Formula & Space group & Case & measured & Theory & Remark & Result \\
\hline
monoclinic MgH$_{4}$O$_{2}$I$_{2}$ & C2/m & selenium atom occupying an iodine lattice site, 1 in 6 & - & DD-r2SCANH & - & calculated energy of the lowest unoccupied state relative to the highest occupied state 3.561 eV; total magnetic moment per cell 1 Bohr magnetons; maximum local spin moment 0.541 Bohr magnetons \\
rhombohedral Sc$_{2}$Ni$_{2}$BiSb & R3m & - & - & PBEsol & - & ΔE$_{f}$ -0.82 eV per atom \\
orthorhombic Sr$_{5}$MgZn$_{2}$ & Fmmm & lanthanum atom occupying a strontium lattice site (9-fold site), 1 in 20 & - & r²SCAN & - & ΔE$_{sub}$ 0.19 eV \\
Ti2PtSi2 & P4/mbm & - & - & r²SCAN & - & lattice constant a 6.196 Å; c lattice constant 3.826 Å \\
hexagonal Nb$_{4}$AlC$_{2}$P & P$\bar{6}$m2 & silicon atom occupying an aluminum lattice site, 1 in 4 & - & HSE06 & - & density of states within about 0.4 eV of the Fermi energy 0.304 states/eV per atom \\
tetragonal VAu$_{3}$ & P4/nmm & (110) slab, 8.8 Å film & - & PBEsol & - & E$_{surf}$ 1.41 J m⁻² \\
tetragonal Pd$_{2}$CuSn & P4/mmm & lead atom occupying a tin lattice site, 1 in 8 & - & HSE06 & - & density of states within about 0.4 eV of the Fermi energy 0.314 states/eV per atom \\
orthorhombic gadolinium fluoride & - & (100) slab, 9.8 Å film & - & HSEsol & - & maximum local spin moment 6.934 Bohr magnetons \\
cubic Sr$_{2}$Ca$_{6}$IrPd & Fm$\bar{3}$m & neutral antisite iridium on the calcium sublattice, 40-atom cell & - & PBEsol & - & density of states within about 0.4 eV of the Fermi energy 0.726 states/eV per atom \\
Ca3SnPb2Hg3O6Cl6 & Cm & - & - & HSE06 & - & mass per unit volume 5.903 g/cc; average nearest-neighbor distance 2.360 Å; lattice constant a 12.04 Å; length of lattice vector b 11.18 Å; c lattice constant 7.704 Å; ∠(a, c) of the conventional cell 122.0 ° \\
monoclinic silica & Cc & silver atom occupying a silicon lattice site (site 2 of 2), 1 in 12 & undoped SiO2 (amorphous, fused silica): band gap 8.9 eV & LDA & - & calculated widest gap in the density of states around E$_{F}$ 4.453 eV; calculated energy of the lowest unoccupied state relative to the highest occupied state 0.300 eV \\
hexagonal BaIr & P6$_{3}$/mmc & (11$\bar{2}$0) slab, 5.3 Å film & - & r²SCAN & - & average nearest-neighbor distance 2.786 Å; z$_{max}$ − z$_{min}$ of the slab's atomic positions 3.496 Å; shortest interatomic distance 2.422 Å \\
TiAgIn & C2/m & (001) surface, 9.6 Å film & - & HSE06 & doubtful: a label or description may not fit the structure that was computed & WF 4.32 eV \\
orthorhombic Ti$_{2}$VSi$_{2}$Ge & Cmmm & - & - & PBEsol & - & Debye temperature from elastic constants 427.0 K \\
Au$_{6}$Ag$_{5}$Sn & - & (010) film, about 9 Å thick ({11-20} on the underlying hexagonal axes), with Li for the outermost Ag & - & HSE12 & - & density of states within about 0.2 eV of the Fermi energy 0.273 states/eV per atom \\
monoclinic Sc$_{2}$Cu$_{2}$Zn$_{3}$ & C2/m & (100) slab, 12.5 Å film & - & r2SCAN+D3(BJ) & - & WF 3.46 eV \\
SiSSe & P21/c & - & - & N12 & doubtful: it includes the strain energy of another functional's geometry & ΔE$_{f}$ -0.56 eV per atom \\
Ta2CrS5Se & Cm & - & - & vdW-DF-cx & - & density of states within about 0.4 eV of the Fermi energy 0.439 states/eV per atom; spin polarisation in the vicinity of the Fermi level -51.20 %; maximum local spin moment 1.662 Bohr magnetons \\
Cu3Au-type PtCu$_{3}$ & - & - & band gap 0 eV (ordered L1_2, metallic, no gap) & BEEF-vdW & - & calculated bandgap energy 0.00 eV \\
trigonal Mo$_{2}$Ru$_{3}$Co$_{2}$ & P3m1 & nickel atom occupying a cobalt lattice site (site 4 of 4), 25% Ni & - & PBEsol+DMFT & - & largest paramagnetic-state d-shell local moment at long times 0.918 Bohr magnetons; highest instantaneous on-site magnetic moment of the d electrons 1.767 Bohr magnetons \\
tetragonal LaRh$_{2}$P$_{2}$ & I4/mmm & - & - & PBEsol & - & bulk modulus K 172 GPa \\
tetragonal La$_{4}$SnSb$_{2}$ & I$\bar{4}$2d & indium atom occupying a tin lattice site, 1 in 4 & - & r²SCAN & - & lattice constant a 9.760 Å; c lattice constant 9.788 Å; average distance from the dopant site to its 8 nearest neighbors 3.392 Å; relative change in volume per atom 0.164 % \\
tetragonal NbV$_{4}$Fe$_{5}$ & P4/mmm & - & - & r²SCAN & doubtful & lowest zone-center optical phonon frequency (negative if imaginary) 75.41 cm-1 \\
Ca3Ga4Si2 & C2/m & (110) surface, 7.8 Å film & - & HSE06 & - & density of states within about 0.2 eV of the Fermi energy 0.383 states/eV per atom \\
trigonal ordered In$_{0.5}$Al$_{0.5}$As & P3m1 & (11$\bar{2}$0) slab, 16.6 Å film & - & HSE06 & - & calculated bandgap energy 1.70 eV \\
hexagonal Co$_{3}$Si & P6$_{3}$/mmc & beryllium atom occupying a silicon lattice site, 1 in 6 & - & r²SCAN & - & spin polarisation in the vicinity of the Fermi level -61.89 %; maximum local spin moment 1.683 Bohr magnetons \\
La2Sb & P4/nmm & neutral La vacancy (5-fold site), 24-atom cell & - & LDA & - & density of states within about 0.4 eV of the Fermi energy 1.227 states/eV per atom \\
tetragonal PtIn$_{6}$ & P4/mmm & iron atom occupying a platinum lattice site, 1 in 4 & - & r²SCAN & - & lattice constant a 4.565 Å; c lattice constant 8.196 Å; average distance from the dopant site to its 8 nearest neighbors 2.759 Å; relative change in volume per atom -0.241 % \\
cubic copper(I) tetracyanoborate & P$\bar{4}$3m & molybdenum atom occupying a copper lattice site, 1 in 4 & - & PBEsol & - & total magnetic moment per cell 1 Bohr magnetons; maximum local spin moment 0.231 Bohr magnetons \\
Mg3Sc9O2 & P-3m1 & Ca substituting for Mg (site 2 of 2), 1 in 6 & - & r²SCAN & - & lattice constant a 6.448 Å; c lattice constant 7.941 Å; average distance from the dopant site to its 12 nearest neighbors 3.281 Å; relative change in volume per atom 2.869 % \\
tetragonal La$_{2}$Ir$_{4}$Sn$_{3}$Ge & P$\bar{4}$m2 & - & - & r²SCAN & - & density of states within about 0.4 eV of the Fermi energy 0.517 states/eV per atom \\
hexagonal Y$_{2}$RuFe$_{3}$ & P6$_{3}$/mmc & zirconium atom occupying an yttrium lattice site, 1 in 12 & - & PBEsol+DMFT & - & largest paramagnetic-state d-shell local moment at long times 1.300 Bohr magnetons; highest instantaneous on-site magnetic moment of the d electrons 2.164 Bohr magnetons \\